{"compound": "aqueous cleavage of the Si-H bond of Si(OSiH3)(SiH3)2-H (a cluster model of silicon's native oxide) by HF with H3O⁺", "system": "3 additional explicit water molecules, 1 M preassociated etchant, associative pathway", "method": "r²SCAN-D4/SMD//B3LYP-D4", "remark": "this method missed its lab check", "Gibbs free energy of the reactant complex relative to the separated reactants at 25 °C [kJ mol⁻¹]": 34.7, "ΔG‡(TS1) relative to separated reactants (Si–F formation + 2 H transfers, 25 °C) [kJ mol⁻¹]": 61.8, "Gibbs free energy of the first intermediate (adduct) relative to the separated reactants at 25 °C [kJ mol⁻¹]": 57.5, "ΔG‡(TS2, H transfer) measured from the separated reactants at 25 °C [kJ mol⁻¹]": 62.3, "Gibbs free energy change from the separated reactants to the second intermediate, an adduct, at 25 °C [kJ mol⁻¹]": 59.4, "ΔG(TS3) vs. separated reactants, Si–H bond breaking with H transfer, T = 25 °C [kJ mol⁻¹]": 70.8}
{"compound": "hexagonal Hf", "space_group": "P63/mmc", "system": "interstitial chlorine (Cl_i) diffusion, (001) in-plane, fastest direction overall, Cl2 gas at 1 bar, extrapolated from infinite dilution assuming no compound forms", "method": "PBEsol + harmonic transition-state theory on rescaled r²SCAN geometries and vibrations", "remark": "not checked against measurements; beyond the dilute limit, so only a formal value", "log10 permeability in atoms/(m·s) at 100 °C": 2.3, "log10 permeability in atoms/(m·s) at 400 °C": 9.2, "log10 permeability in atoms/(m·s) at 800 °C": 12.5}
{"compound": "low quartz (SiO2)", "system": "point defect Ir_i, charge +2, spin 1/2, about C1 symmetry, nucleus: O with 2 Si at 1.63 to 1.66 Å and 1 Ir at 2.47 Å, 2.47 Å from the atom with the most spin", "method": "r²SCAN on HSE06 geometries", "remark": "the sign means little, as η is near 1", "eQV_zz/h at the ¹⁷O nucleus [MHz]": 4.56}
{"compound": "amorphous ZrF4", "system": "reaction Zr(OCH3)4* → Zr vacancy + Zr(OCH3)4(g) at a top Zr atom (originally bonded to 6 F), simulation cell with a 1.39 nm² cross-section parallel to the surface", "method": "ωB97M-V//r²SCAN+rVV10", "remark": "not checked against measurements; a state may be metastable; one site of one small amorphous model", "ΔE_des of the etch product [eV]": 3.62}